Simulation summary

formula & symmetry & system & theory & workfunction [eV] \\
\hline
Sc$_{3}$TaNb$_{2}$C$_{6}$ (scandium tantalum niobium carbide) & C2/m & (010) face, 4.8 Å thick & hybrid DFT (HSE06) & 3.9 \\